DFT results

1. the gas-phase reaction Al(CH3CH(CH3)O)(CH3)2 + SiF(OH)(OSiH3)2 → Al(OSiF(OSiH3)2)(CH3CH(CH3)O)(CH3) + CH4, second reactant: a molecular model of a silanol beside a fluoride; surface modeled: silica: PBE0-D3(BJ)//ωB97X-D3(BJ) (remark: not checked against measurements; the new group bends back onto the metal, which a surface may not allow) ΔHr(T = 298 K) -176.2 kJ/mol
2. the gas-phase reaction ZrCp(NMe2)3 + HF → ZrCpF(NMe2)2 + HNMe2: ωB97M-V//PBE0-D3(BJ) (remark: not checked against measurements) 298 K reaction enthalpy -121.6 kJ/mol, ΔGr at 298 K and 1 bar -131 kJ/mol, ΔGr at 500 K and 1 bar -138 kJ/mol, ΔGr at 700 K and 1 bar -144 kJ/mol
3. protolytic elimination of CH4 from Zn(CH3)2 + CH3OH to form Zn(CH3O)(CH3) in the gas phase: PBE0-D3(BJ)//ωB97X-D3(BJ) ΔHr(T = 298 K) -55.5 kJ/mol
4. gas-phase reaction AsH2(NiPr2) → AsH2(NHiPr) + propene: ωB97M-V//PBE0-D3(BJ) (remark: not checked against measurements) 298 K reaction enthalpy 61.7 kJ/mol, ΔGr at 298 K and 1 bar 6 kJ/mol, ΔGr at 500 K and 1 bar -33 kJ/mol, ΔGr at 700 K and 1 bar -72 kJ/mol
5. the gas-phase silylation Cu(dmap)2 + SiH4 → Cu(SiH3)(dmap) + Hdmap, Hdmap: 1-dimethylamino-2-propanol, dmap: 1-dimethylamino-2-propoxide: ωB97M-V//ωB97X-D3(BJ) (remark: not checked against measurements) ΔHr(T = 298 K) 113.7 kJ/mol, ΔG of reaction at 100 °C and 1 bar 85.5 kJ/mol, ΔG of reaction at 200 °C and 1 bar 77.8 kJ/mol, ΔG of reaction at 300 °C and 1 bar 69.9 kJ/mol, ΔG of reaction at 400 °C and 1 bar 62.1 kJ/mol
6. gas-phase reaction SiH3N(C(CH3)(NCH3))(CH3) → SiHN(C(CH3)(NCH3))(CH3) + H2: r²SCAN-D4//PBE0-D3(BJ) (remark: not checked against measurements) ΔHr(T = 298 K) 116.9 kJ/mol
7. gas-phase reaction Al(CH3CH(CH2)CH3)I2 → Al(CH3)I2 + CH3CHCH2: optB88-vdW//PBE0-D3(BJ) (remark: not checked against measurements) ΔHr(T = 298 K) 74.6 kJ/mol
8. gas-phase reaction Al(iBu)3 → AlH(iBu)2 + Me2C=CH2: ωB97M(2)//PBE0-D3(BJ) (remark: not checked against measurements) 298 K reaction enthalpy 106.5 kJ/mol